| Crystal | Symmetry | Case | Functional | Gap between the layers (at 0% tensile strain) [Å] | Gap between the layers (at 1% tensile strain) [Å] | Gap between the layers (at 2.5% tensile strain) [Å] | Gap between the layers (at 5% tensile strain) [Å] | Gap between the layers (at 7.5% tensile strain) [Å] | Gap between the layers (at 10% tensile strain) [Å] |
|---|---|---|---|---|---|---|---|---|---|
| boron nitride (BN) | No. 194 | layered hexagonal phase, uniaxial tensile stress along [10$\bar{1}$0], transverse stresses relaxed | r2SCAN+rVV10 | 3.263 | 3.262 | 3.261 | 3.257 | 3.248 | 3.243 |